Calculated properties

Calculations on the I2-type BSF on (0001) in beryllium oxide [P63mc] (under 2% compressive biaxial strain in the plane) with PBEsol on r2SCAN geometries yield an electron potential-energy step across the fault, towards the cation face of -0.209 eV.

With rev-vdW-DF2, we obtain for the reaction MoH(cyclo[CCHCHCHCH])(CO)3* → MoH(CO)3* + cyclo[CCHCHCHCH]* on Mo(110) (remark: this method puts whole depositions too far uphill) a ΔEr (each adsorbed species calculated separately) of -0.47 eV.

With r2SCAN + transition-state theory with r2SCAN vibrations, we obtain for the Pt adatom on Al/Pt-terminated fluorite PtAl2(110) (ideal cut) (remark: this method missed its lab check on pure metals' adatoms; this ideal face wouldn't be stable in equilibrium) a log10 D_defect (cm²/s) at 300 °C, ∥ [-110] of -20.3.

With r2SCAN+rVV10, we obtain for a substrate-free HfO2 film with a thickness of 2 cation layers, cut parallel to the (001) plane of the polar Pca21 crystal (polar axis c, 1×2 cell, with 1 × (O²⁻ added on the positive face and O²⁻ taken off on the negative face) per 52 Å² cell, faces named by its polarization as cut) (remark: not checked against measurements; the film left that phase as it relaxed, and what it became depends on the search; rough, as the bare film leaves this phase) an energy change ΔE on adding charges to the faces of the bare film, per pair (negative if exothermic) of -0.175 eV.

Calculations on Y substituting for Si in beta-silicon nitride (in its lowest form at each charge) with r2SCAN (remark: not checked against measurements) yield a trace of the relaxation volume tensor for q = -1, EF at the VBM of 17.6 Å^3, a ΔV_rel (q = -1, EF = EC) of 15.3 Å^3, a dE_f/dε_∥ ((001) biaxial strain, tension positive, charge state -1, EF = E_VBM) of -370 meV/%, a dE_f/dε for uniaxial stress ∥ [100] (ε > 0 in tension, q = -1, EF = E_VBM, min. over orientations) of -174 meV/% and a formation energy change per unit tensile strain under [100] uniaxial stress, highest value over orientations, q = -1, EF at the valence band maximum of -57 meV/%.

With r2SCAN+rVV10, we obtain for O-doped puckered SnSe monolayer, O on the Se sublattice, free-standing (remark: a lower bound, as the guest's own compounds aren't counted; not checked against measurements) a ΔEf, neutral charge state, Sn-rich, O supplied by O2 gas of -2.03 eV and a ΔEf, neutral charge state, Se-rich, O supplied by O2 gas of -1.38 eV.

With transition-state theory on ωB97M-V//PBE0-D3(BJ), we obtain for the gas-phase reaction AlH2(NEtMe) → AlH2(NHMe) + C2H4 (remark: not checked against measurements) a log10 of the first-order rate coefficient at the high-pressure limit, in s⁻¹, at 200 °C of -21.3, a log10 of the first-order rate coefficient at the high-pressure limit, in s⁻¹, at 300 °C of -15.2 and a log10 of the first-order rate coefficient at the high-pressure limit, in s⁻¹, at 400 °C of -10.9.

With ωB97M-V//r2SCAN+rVV10, we obtain for the reaction Al(CH3)3* → Al(CH3)3(g) at the added Al atom (originally bonded to 5 F) on α-AlF3(01-12) + 1 AlF3 (1.92 nm² cell) (remark: not checked against measurements; a state may be metastable) an E_des of the etch product of 2.01 eV.

With RPBE//r2SCAN+rVV10, we obtain for the etch step (*O)2SiF2 + H2O(g) → (*O)SiF2(OH) + *OH (H2O breaking the Si-O back bond; once the site has reacted with 1 HF) on amorphous SiO2 surface with 4.1 OH nm⁻² (at a site where one Si atom starts bonded to F at 1.57, F at 1.57, O at 1.61, O at 1.61 Å, 1.45 nm² cell) (remark: not checked against measurements; one patch of a glass that a learned potential made; one site of one small amorphous model; the surface is metastable, as it has a lower form) an initial-state adsorption energy E_ads (negative values indicate binding) of -0.40 eV, a reaction energy from the separated reactants to the product of -0.13 eV and a minimum ΔE_rxn over the sites sampled (separated reactants → product) of -0.48 eV.

Calculations on an In atom (neighbours O at 2.04, 2.10, 2.12, 2.21 and 2.24 Å; nearest metal In at 3.21 Å; 3.35 Å from the defect) at an O vacancy holding two H (charge +1; as two H on metals; the missing O was bonded to 3 In and 1 Zn; nearest metals In at 2.2 Å, In at 2.2 Å, In at 2.5 Å, Zn at 2.6 Å and In at 3.3 Å) in amorphous In-Zn mixed oxide with a molar In-to-Zn ratio of 2:1 with r2SCAN (remark: a learned potential made the glass; the structure isn't a minimum in HSE06; this method's Ga and In couplings were 30 to 70% too small in two measured radicals; the isotropic part lacks core polarization; this form is never the stable one in HSE06) yield an A_iso(¹¹⁵In) of -17.1 MHz, a ¹¹⁵In HFCC (smallest-magnitude principal component) of -8.7 MHz, a ¹¹⁵In HFCC (intermediate-magnitude principal component) of -21.1 MHz and a principal hyperfine parameter Aii of ¹¹⁵In (largest in magnitude) of -21.6 MHz.

Calculations on the reaction N2(g) → N2* (addition to dangling bonds; one N atom bonds to each site) at an atom of a step's edge and a top atom bonded to it (bare C and bare Si) on otherwise H-passivated 4H-SiC(0001) surface with bilayer-high steps (2.62 nm² cell) with transition-state theory on r2SCAN+rVV10 (remark: this method missed its lab check on barriers) yield a log10 r (r in s⁻¹ per free site), from the gas phase at 1 Torr and 1100 °C of -1.8, a log10 r (r in s⁻¹ per free site), from the gas phase at 1 Torr and 1350 °C of -1.2 and a log10 r (r in s⁻¹ per free site), from the gas phase at 1 Torr and 1600 °C of -0.7.

Calculations on NH2/freestanding 1L-MoS2 with V_S in the top S plane at a concentration of 1 per 16 sites of that plane (coverage 0.72 per nm², intact) with RPBE-D3//r2SCAN+rVV10 (remark: not checked against measurements) yield an adsorption energy E_ads (negative = exothermic) of -2.87 eV.

Calculations on an In atom (bonded to 5 O; 3.95 Å from the defect) at interstitial H (charge +1; as a hydroxyl; nearest metals Ga at 2.4 Å, In at 2.6 Å, In at 2.9 Å, Zn at 3.0 Å and Ga at 3.1 Å) in amorphous 2:3:1 indium-gallium-zinc oxide with LAK on r2SCAN geometries (remark: such values missed their lab check, which had only other elements; a learned potential made the glass; includes a lasting rearrangement of the glass; the sign means little, as η is near 1) yield a quadrupole coupling constant C_Q of ¹¹⁵In of -205 MHz.

With HSE06, we obtain for Fe substituting for Ga in beta-gallium oxide [C2/m] (on the Ga site with 6 O neighbours at a mean 2.00 Å, net spin 4 μB at charge +1 and 5 μB at charge 0) (remark: the spin is unsure; from an extrapolated curve; such values missed their lab check) a reorganisation energy λ for q = +1, starting at the q = 0 equilibrium geometry of 0.96 eV and a Huang–Rhys factor on the q = +1 potential energy surface, starting from the q = 0 structure of 21.

Calculations on gaseous SiHBrI2 (name: bromodiiodosilane) with binary-encounter-Bethe (BEB) theory on Hartree-Fock orbitals with an ωB97M-V threshold (remark: not checked against measurements) yield a total cross section for ionization by electron impact at 10 eV of 0.0666 Å², a total cross section for ionization by electron impact at 12 eV of 1.18 Å², a total cross section for ionization by electron impact at 15 eV of 4.19 Å², a total cross section for ionization by electron impact at 20 eV of 8.74 Å², a total cross section for ionization by electron impact at 30 eV of 13.9 Å² and a total cross section for ionization by electron impact at 50 eV of 17.0 Å².

With r2SCAN, we obtain for molybdenum disilicide [I4/mmm] (C11b structure, in shear on (013) along [100], other stresses relaxed) a normal strain εn across the shear plane at γ = 1.4% of 0.0 %, a normal strain εn across the shear plane at γ = 3.5% of 0.1 %, a normal strain εn across the shear plane at γ = 7% of 0.4 %, a normal strain εn across the shear plane at γ = 10.5% of 0.9 %, a normal strain εn across the shear plane at γ = 14% of 1.7 % and a normal strain εn across the shear plane at γ = 17.5% of 2.7 %.

Calculations on an O atom (bonded to 2 In and 2 Ga; 2.50 Å from the defect) at interstitial H (charge -1; as H on metal; nearest metals Ga at 1.7 Å, In at 2.3 Å, Ga at 2.5 Å, In at 2.8 Å and In at 3.1 Å) in amorphous In-Ga oxide (In:Ga = 1:5) with r2SCAN (remark: such values missed their lab check; a learned potential made the glass; usually not the lowest form at this charge) yield an oxygen-17 quadrupolar coupling C_Q of 2.59 MHz and a quadrupolar asymmetry parameter ηQ of 0.47.

With r2SCAN+rVV10, we obtain for the band of the Ga-O stretch of OH bonded to Ga (one mode per cell) at the reacting site after the step H2O(g) → OH* + H* (at two bonded surface atoms (bare Ga and bare N)) on clean GaN(10-10) (1.3 nm² cell) (remark: the product may have lower forms) a mean internuclear distance r of the bonds taking part in the stretch of 1.805 angstrom and a longitudinal Cartesian force constant between the bonded atoms of 18.7 eV/Å².

Calculations on the reaction Ru(tmm)(CO)3 → Ru(tmm)(CO)2* + CO (Ru(tmm)(CO)3 = tricarbonyl(trimethylenemethane)ruthenium) at a full inhibitor layer of butylphosphonic acid (bound by BuPO3H2 + H* → PC4H10O3* + H2; 5.1 per nm²) on H-passivated Si(100)-2×1 with each dimer atom bonded to one H (1.18 nm² cell, gas at 10 Pa) with transition-state theory on HSE06-D3(BJ)//r2SCAN+rVV10 (remark: not checked against measurements; a surface atom is drawn up, over an unknown barrier; from a constrained structure, not a true saddle; its electronic state is in doubt; other bonds change too; with estimated vibrations) yield an Arrhenius Ea of the reaction from the adsorbed state at 250 °C of 6.09 eV, a lg(k/s⁻¹) for the reaction starting from the adsorbed state, 250 °C of -44.3 and a log10 of the reactive sticking coefficient at 250 °C of -57.8.

Calculations on the 9 non-hydroxyl O atoms (those within 4 Å of the defect) at interstitial H (charge +1; as a hydroxyl; nearest metals Zn at 2.2 Å, Zn at 2.5 Å, Zn at 2.5 Å, In at 2.7 Å and Zn at 3.1 Å) in amorphous 1:1:2 indium-gallium-zinc oxide with r2SCAN (remark: not checked against measurements; a learned potential made the glass; without the cell's charged background, about 0.2 eV higher per unit of positive charge) yield a mean initial-state O 1s core-level shift (CLS) in binding energy vs. the same atoms without the defect of 0.09 eV.

Calculations on the etch step *Ga + *AsH2 + HF(g) → *Ga-F + AsH3(g) (HF turning AsH2 into AsH3; once the site has reacted with 1 HF) on GaAs(110), with one OH on each top Ga and one H on each top As (1.35 nm² cell) with r2SCAN+rVV10 (remark: the saddle covers only a later part of the step; the surface is metastable, as it has a lower form) yield a ZPE correction to the activation energy from the adsorbed state of -0.09 eV and a ΔZPE of the transition state relative to the separated reactants of -0.02 eV.

Calculations on gaseous CoMe2 (name: dimethylcobalt) with ωB97M-V//ωB97X-D3(BJ) (remark: not checked against measurements) yield an adiabatic IE of 7.77 eV, an EA_v of 1.01 eV, an EA_ad of 1.40 eV and a first VDE of the corresponding monoanion of 1.32 eV.

Calculations on a substrate-free Hf0.5Zr0.5O2 film with a thickness of 6 cation layers, cut parallel to the (100) plane of the polar Pca21 crystal (polar axis c, Hf and Zr in alternate planes, 1×2 cell, bare, doped with 1 Si for Hf per 51 Å² cell, dopants in the second cation layer at the face with the lower vacuum level before doping) with r2SCAN+rVV10 (remark: not checked against measurements; the doped film is only metastable) yield an average effective coordination number (ECN) of silicon atoms of 4.0, a mean Si–ligand bond length of 1.667 angstrom, a mean Si Bader charge of 3.20 e and an average change in bond vectors far from the dopants of 0.05 angstrom.

With a collision-limit estimate on ωB97M-V//PBE0-D3(BJ), we obtain for the gas-phase reaction Pt(CO)3(NMe3) → Pt(CO)2(NMe3) + CO (remark: not checked against measurements) a log10 k∞ (s⁻¹), upper bound, 200 °C of 12.0.

Calculations on the reaction N-H* + Ru(PhEt)(Et-chd) → N-Ru(Et-chd)(PhEt·H)* (Ru(PhEt)(Et-chd) = (1-ethyl-1,4-cyclohexadiene)(ethylbenzene)ruthenium) on AlN(0001), with NH2 on three in four of the top Al atoms and NH3 on the rest (1.00 nm² cell, gas at 10 Pa) with transition-state theory on HSE06-D3(BJ)//r2SCAN+rVV10 (remark: r2SCAN+rVV10 missed its lab check on sticking probabilities; a lower path may exist; crowded by its periodic images; includes a surface proton's move; the polar slab has an unscreened field; the product can fall back, so it assumes a further step that takes 1 s; with estimated vibrations) yield a log10 of the site-normalised net rate (s⁻¹) at 150 °C, parallel reactions not considered of -31.5, a log10 of the site-normalised net rate (s⁻¹) at 250 °C, parallel reactions not considered of -26.6, a log10 of the site-normalised net rate (s⁻¹) at 350 °C, parallel reactions not considered of -24.9 and a log10 of the site-normalised net rate (s⁻¹) at 450 °C, parallel reactions not considered of -23.7.

With r2SCAN+rVV10, we obtain for the 180° domain wall on (100) in polar orthorhombic (Pca21) Hf0.5Zr0.5O2 (with the tetragonal pattern kept and the polar layers shifted by half a cell, cations ordered in planes that alternate along a) (remark: not checked against measurements) a domain wall energy density of 435.5 mJ/m², a domain-wall migration barrier for a one-step shift of the whole wall, with O staying in its cation tetrahedron of 5.5 mJ/m², a field that eliminates the Peierls barrier for rigid wall motion at 0 K, with oxygen retained in its cation tetrahedron of 0.50 MV/cm, a change of P across the DW, with O remaining inside its cation tetrahedron of 108.0 μC/cm2 and an expansion normal to the domain wall of 12 pm.

With r2SCAN-D4//ωB97X-D3(BJ), we obtain for the gas-phase ion-pair formation e⁻ + WO2(NMe2) → WO(NMe2)⁺ + O⁻ + e⁻ (remark: not checked against measurements; a ground state's spin is unsure) a thermochemical onset at 0 K of 13.33 eV.

With ωB97M(2)//PBE0-D3(BJ), we obtain for the gas-phase reaction GeMe3(iBu) → GeHMe3 + Me2C=CH2 (remark: not checked against measurements) a reaction enthalpy ΔHr at T = 298 K of 97.7 kJ mol⁻¹.

With scalar-relativistic r2SCAN, we obtain for the Mg–Au pair (neutral atoms, isolated) (lowest electronic state found, spin-unrestricted) a mean-square total spin ⟨S²⟩ at a distance of 2 Å of 0.76 and a mean-square total spin ⟨S²⟩ at a distance of 2.2 Å of 0.76.

Calculations on gaseous OsOCl (name: chlorooxoosmium) with ωB97M-V//ωB97X-D3(BJ) (remark: spin-contaminated) yield an Os(6s) character of the attached electron's orbital at the anion's equilibrium geometry of 56 %, an Os(5d) character of the attached electron's orbital at the anion's equilibrium geometry of 35 %, an O(2p) character of the attached electron's orbital at the anion's equilibrium geometry of 8 % and an RMS radius of the excess-electron orbital in the relaxed anion of 1.6 angstrom.

With HSE06 (partly with r2SCAN force constants) + T-matrix and Boltzmann transport, we obtain for O at an interstitial site in zinc blende aluminum arsenide (charge -2, no free-carrier scattering, 1e20 defects/cm³, 300 K, relaxation-time approximation) (remark: the same calculation in r2SCAN missed its lab check on dopants that give free carriers; the defect's scattering is probably a little low) a frequency at which the cumulative κL reaches 50% of its total of 1.5 THz and a phonon mean free path at 50% cumulative thermal conductivity of 440 nm.

Calculations on the reaction OctPO3H2 → C8H18O3P* + H* (by O-H scission; OctPO3H2 = octylphosphonic acid) on amorphous Al2O3 with 7.2 OH per nm² (2.22 nm² cell) with optB88-vdW//r2SCAN+rVV10 (remark: r2SCAN+rVV10 missed its lab check on barriers; includes a surface proton's move; one patch of a glass that a learned potential made; other bonds change too; the slab has a lower form) yield an energy barrier with respect to the adsorbed state of 0.70 eV.